First-principles data

Crystal & Space group & Theory & Average high-frequency dielectric constant & Long-wavelength index of refraction (isotropic average) \\
\hline
MgZn2SSeTe & P1 & r2SCAN meta-GGA & 5.784 & 2.405 \\
GaPOSe3 & P1 & DFT (PBEsol) & 6.309 & 2.512 \\